Simulation summary

DFT-r2SCAN predicts that SrZnGa2Sn (space group Imm2) has an a-axis lattice constant of 4.481 Å, a unit-cell parameter b of 4.583 Å and a cell length c of 11.06 Å. DFT (LDA) gives the (001) TiAl2 surface (space group Pmmn) (8.4-Å-thick slab) a work function φ of 4.50 eV. DFT-r2SCAN gives Tl2MnSnCl6 (space group R-3) (remark: not the ground state) a magnetization M of 0.50 μB/atom. TASK gives a platinum-on-copper substitution (next to 2 Ag and 10 Cu) in NiAg2Cu5 (space group Pmmm) (1/20 substitution) a density of states within about 0.4 eV of the Fermi energy of 0.380 states/eV per atom. DFT-HSE06 predicts that Rh substituting for Sn in cubic BaSnO3 (space group Pm-3m) (1 in 8) has a theoretical electronic gap between occupied and empty levels of 1.705 eV, a total spin moment ms of the cell of 1 μB and a largest local magnetic moment (spin contribution) of 0.700 μB. DFT-PBEsol gives the (100) TaW3 surface (space group Immm) (9.5-Å-thick slab) a surface energy σ of 4.22 J/m². DFT-PBEsol predicts that a hafnium-on-lanthanum substitution in NaCaLaF6 (space group P3) (1/6 substitution) has a substitution energy of 4.35 eV. HISS+SOC gives CdHg3S2Te2 (space group Amm2) a theoretical largest eigenvalue gap in the neighborhood of the Fermi level of 0.299 eV and a theoretical electronic gap between occupied and empty levels of 0.299 eV. DFT-HSE06 gives the (001) Ag4Cu surface (space group C2/c) (4.6-Å-thick slab) (remark: doubtful) a density of states within about 0.2 eV of the Fermi energy of 0.220 states/eV per atom. SCAN predicts that an antimony-on-sulfur substitution in Ba2SH2 (space group P-3m1) (1/6 substitution) has a total spin moment ms of the cell of 1 μB and a largest local magnetic moment (spin contribution) of 0.291 μB. PET-OMAD-S (machine-learned potential) predicts that SrPtWO6 (space group P312) (remark: without LO-TO splitting) has a highest optical phonon frequency at Γ of 771 cm⁻¹. DFT-r2SCAN gives a lithium-on-cadmium substitution in Cd2GeAs4 (space group Pnma) (1/8 substitution) a substitution energy of -0.48 eV.